Computed values

[r²SCAN] Al self-diffusion along the coherent interface of Al(111) with Ti-terminated TiN(111), commensurate 1:1 interface supercell, rotated 0°, TiN strained -5.6%/-5.6% (remark: this method missed its lab check; an idealized interface; may depend on the cell's width): migration barrier of the Al self-interstitial (along [-101]) = 0.07 eV, migration barrier of the Al self-interstitial (along [1-21]) = 0.07 eV